indium gallium fluoride InGaF$_4$ (Pnma) | r2SCANh | net magnetic moment μ 0.00 μB/atom